Calculated properties

LAK ΔSCF on r2SCAN geometries run on a-InGaZnO4 (cooling rate 270 K/ps), O atom (neighbours Zn at 1.92 Å (which has 4 O), Zn at 2.08 Å (4 O), In at 2.16 Å (5 O), In at 2.28 Å (5 O); 3.24 Å from the defect) at an O vacancy (charge +2; the missing O was bonded to 1 In, 1 Ga and 1 Zn; nearest metals In at 2.6 Å, Zn at 2.7 Å, Zn at 2.8 Å, Ga at 2.9 Å and In at 3.1 Å) (remark: not checked against measurements; a learned potential made the glass; includes a lasting rearrangement of the glass; without the cell's charged background, about 0.2 eV higher per unit of positive charge) finished: ΔBE(O 1s) relative to the O mean in the defect-free film = 0.19 eV